DFT results

crystal & symmetry & system & theory & result \\
\hline
CoNiBr$_{4}$ & - & free-standing 2D crystal & hybrid DFT (HSE06) & net magnetic moment 0.83 μB/atom \\
rhombohedral Ga$_{5}$P$_{2}$As$_{2}$Sb & R3m, rhombohedral & -2.4% equibiaxial strain in (10$\bar{1}$0) & PET-MAD-S 1.6+D3(BJ) (machine-learned potential) & volume 21.8 Å³/atom \\
Al2AgCuCl8 & P-4 & - & SevenNet-l3i5 (machine-learned potential) & formation energy -1.24 eV/atom \\
La2ScAlO6 & P4/mmm & - & DFT-PBE & theoretical smallest direct gap 2.951 eV \\